Calculated properties

LDA run on Cs2TiBr6 in Fm-3m, on the lattice of Cs2ZrBr6 finished: orientationally averaged electronic relative permittivity εr,∞ = 3.754, zero-frequency electronic refractive index (directional average) = 1.938, double refraction (ne − no) = 0.000
r²SCAN run on ordered Cs2AuP0.5As0.5 in Amm2 (remark: doubtful) finished: orientationally averaged electronic relative permittivity εr,∞ = 6.308, zero-frequency electronic refractive index (directional average) = 2.511
r2SCAN+D3(BJ) run on Cs3PS3 in R3m, -1.5% uniaxial strain along [1-100] finished: orientationally averaged electronic relative permittivity εr,∞ = 3.710, zero-frequency electronic refractive index (directional average) = 1.926
GGA-PBEsol run on Au1 In1 Se2 in P1 finished: orientationally averaged electronic relative permittivity εr,∞ = 10.08, zero-frequency electronic refractive index (directional average) = 3.175
r²SCAN run on Al1 Cd1 Ga1 S1 Te3 in P1 finished: orientationally averaged electronic relative permittivity εr,∞ = 7.068, zero-frequency electronic refractive index (directional average) = 2.659
r²SCAN run on Br2 Ca1 Cl2 in P-1 finished: orientationally averaged electronic relative permittivity εr,∞ = 3.637, zero-frequency electronic refractive index (directional average) = 1.907
r²SCAN run on Al1 Na1 Se2 in I-42d finished: orientationally averaged electronic relative permittivity εr,∞ = 4.303, zero-frequency electronic refractive index (directional average) = 2.074, double refraction (ne − no) = 0.003
r2SCAN+D4 run on Al2 Cd3 Se6 in R3 finished: orientationally averaged electronic relative permittivity εr,∞ = 5.612, zero-frequency electronic refractive index (directional average) = 2.369